Calculated properties

## indium gallium aluminum antimonide (InGa4AlSb6) [Pmm2]
r2SCAN+D3(BJ) results
hole conductivity effective mass (directional harmonic mean): 0.080 m_e

## yttrium gallium oxide (YGaO3) [Pm-3m]
WC results
hole conductivity effective mass (directional harmonic mean): 0.769 m_e

## CaMgPH [R-3m], (0001) plane strained biaxially by +1%
r2SCAN results
hole conductivity effective mass (directional harmonic mean): 0.437 m_e
E(ε) − E(0): 1.429 meV/atom
mean in-plane stress (negative in compression): 1.310 GPa

## C2Br3N [P21/c], at 1.5 GPa
r2SCAN+D3(BJ) results
remark: doubtful
hole conductivity effective mass (directional harmonic mean): 2.756 m_e

## Li2CN2 [I4/mmm], (001) plane strained biaxially by +0.5%
r2SCAN results
hole conductivity effective mass (directional harmonic mean): 1.157 m_e
E(ε) − E(0): 0.177 meV/atom
mean in-plane stress (negative in compression): 0.378 GPa

## gold titanium fluoride (Au2TiF6) [P-31m]
PBEsol+U results
remark: doubtful
hole conductivity effective mass (directional harmonic mean): 2.463 m_e

## C3Se8 [P-1]
r2SCAN+D3(BJ) results
hole conductivity effective mass (directional harmonic mean): 1.036 m_e

## HgMg3Se2Te2 [R3m]
r2SCAN results
hole conductivity effective mass (directional harmonic mean): 0.270 m_e